First-principles data

RPBE//rev-vdW-DF2 gives the H-transfer step from adsorbed CH₃C(O)CHC(CH₂)O to the Rh(100) surface, CH₃C(O)CHC(CH₂)O* → CH₂C(O)CHC(CH₂)O* + H* an energy barrier for the surface reaction from the adsorbed initial state of 0.38 eV.
optB88-vdW//rev-vdW-DF2 gives HCOOH(ads) → HCOO(ads) + H(ads) on acetylacetonate-covered Ir(211) (1.6 ligands/nm²) (1.82 nm² cell, acac: acetylacetonate) (remark: the same calculation in rev-vdW-DF2 missed its lab check on clean surfaces' barriers; the layer rearranges into a lower form than its reference; the layer has a lower arrangement that the search missed; counts from the reactant's rearranged layer; the top may be too high, as its layer is in a higher form than the reactant's; the search may have missed a lower arrangement of the layer) an energy barrier for the surface reaction from the adsorbed initial state of 0.30 eV and an ETS − E(separately adsorbed products) of 1.53 eV.
RPBE//rev-vdW-DF2 gives the decomposition of surface-bound RuCl₂(CO)₃ to surface-bound RuCl(CO)₃ and Cl on Ru(0001) with 11.8 coadsorbed Si atoms per nm² (supercell area of 1.02 nm²) (remark: the surface itself rearranges; an adsorbed state may be short-lived; it may split as it lands; the layer has a lower arrangement that the search missed; an earlier saddle may be higher) an energy barrier for the surface reaction from the adsorbed initial state of 0.02 eV.